Simulation summary

formula  system  theory  remark  core-level C 1s binding-energy shift (relative to C bonded to H and 2 O in gaseous HCOOH) [eV]
amorphous SiO2 with 2.1 OSiMe3 and 2.1 OH per nm²  C atom (in CH2O2; bonded to H and 2 O, and to C of the surface) of reacted HCOOH (turned into C2H5O2 (with CH3 from the slab, on Si)), θ = 0.69 nm⁻²  HSE06 ΔSCF on r²SCAN+rVV10 geometries  not checked against measurements; one small patch, and a learned potential made the glass; the surface is metastable, as it has a lower form; other products may be lower  -3.19